{"compound": "β-Si₃N₄", "system": "N vacancy, charge 0, spin 1/2, on the N site with 3 Si at a mean 1.73 Å, about Cs symmetry, nucleus: Si with 3 N at 1.75 to 1.77 Å, 2.99 Å from the atom with the most spin", "method": "PBEsol on HSE06 geometries", "net spin on the atom (in its Voronoi cell) [electrons]": 0.108}
{"compound": "diamond cubic Si", "space_group": "Fd3̄m", "system": "Se-vacancy complex, charge +1, spin 1/2, about Cs symmetry, nucleus: Si with 4 Si at 2.34 to 2.38 Å, 5.92 Å from the atom with the most spin, mean of 2 alike", "method": "PBEsol on HSE06 geometries", "net spin on the atom (in its Voronoi cell) [electrons]": 0.024}
{"compound": "cubic diamond (C)", "system": "pair made of interstitial H and a single vacancy, charge -1, spin 1, about C3v symmetry, nucleus: C with 3 C at 1.49 to 1.50 Å, with the most spin, mean of 3 alike", "method": "r2SCAN on HSE06 geometries", "net spin on the atom (in its Voronoi cell) [electrons]": 0.489}
{"compound": "3C-SiC", "system": "pair made of the Si vacancy and an O dopant on a C site, 3C polytype, charge -1, spin 1/2, about Cs symmetry, nucleus: Si with 4 C at 1.83 to 1.91 Å, 1.83 Å from the atom with the most spin", "method": "r2SCAN on HSE06 geometries", "net spin on the atom (in its Voronoi cell) [electrons]": 0.003}
{"compound": "monoclinic HfO₂", "space_group": "P2₁/c", "system": "pair made of interstitial H and a N dopant on an O site, charge -1, spin 1/2, on the O site with 3 Hf at a mean 2.08 Å, about C1 symmetry, nucleus: Hf with 7 O at 2.06 to 2.24 Å, 3.38 Å from the atom with the most spin", "method": "r2SCAN on HSE06 geometries", "remark": "this charge is never the stable one", "net spin on the atom (in its Voronoi cell) [electrons]": 0.037}
{"compound": "alpha-quartz SiO₂", "space_group": "P3₂21", "system": "pair made of a P dopant on a Si site and a N dopant on an O site, charge -1, spin 1/2, about C1 symmetry, nucleus: Si with 4 O at 1.61 to 1.62 Å, 3.03 Å from the atom with the most spin", "method": "DD-PBE0 on HSE06 geometries", "remark": "this charge is never the stable one", "net spin on the atom (in its Voronoi cell) [electrons]": 0.005}